{"compound": "a-InGaZnO4 cooled at a rate of 3 × 10¹² K/s", "system": "O atom (bonded to 2 In and 2 Ga at 1.83 to 2.39 Å), defect-free, quenched sample 6", "method": "r2SCAN with semicore states", "remark": "such values missed their lab check; a learned potential made the glass", "¹⁷O quadrupolar coupling constant C_Q [MHz]": -3.28}
{"compound": "a single Bi adatom on monolayer WSe2", "method": "r2SCAN+rVV10", "remark": "this method missed its lab check on barriers", "surface migration energy by the hopping mechanism, easiest direction [eV]": 0.016}